First-principles data

Within r²SCAN on HSE06 geometries, an As substitutional on N (As_{N}) in wurtzite aluminum nitride (charge +3, spin 1/2, about C1 symmetry, nucleus: Al with 4 N at 1.87 to 1.97 Å, 3.13 Å from the atom with the most spin) is found to have an e²qQ/h of ²⁷Al of 8.04 MHz and an integrated spin magnetization in the atom's Voronoi volume of 0.005 electrons.
Interstitial H next to interstitial O in alpha-Al2O3 (R-3c) (charge 0, spin 1/2, about C1 symmetry, nucleus: Al with 6 O at 1.82 to 2.04 Å, 2.31 Å from the atom with the most spin) was studied in DD-PBE0 on HSE06 geometries (remark: this charge is never the stable one), where its e²qQ/h of ²⁷Al equals 6.62 MHz and its integrated spin magnetization in the atom's Voronoi volume equals -0.007 electrons.